TiPt2S5Se (P3m1), +2% (0001) biaxial strain by M06-SX → computed minimum vertical band gap 1.025 eV